According to r2SCAN with spin–orbit coupling, tetragonal BaAl2Si2 (I4/mmm, no. 139) (r2SCAN structure) has an average Fermi velocity of 6.45 ×10⁵ m/s.
At the ωB97M-V//ωB97X-D3(BJ) level, the homogeneous gas reaction in which RhCl3 oxidatively adds HCl to afford RhHCl4 (remark: this method missed its lab check on transition metals' reaction enthalpies; a ground state's spin is unsure; a species has a lower, rearranged form) shows a ΔH of reaction at 298 K of 85.3 kJ mol⁻¹, a free enthalpy of reaction ΔrG at 100 °C and 1 bar of 134.4 kJ mol⁻¹, a free enthalpy of reaction ΔrG at 200 °C and 1 bar of 147.3 kJ mol⁻¹, a free enthalpy of reaction ΔrG at 300 °C and 1 bar of 160.1 kJ mol⁻¹ and a free enthalpy of reaction ΔrG at 400 °C and 1 bar of 172.6 kJ mol⁻¹.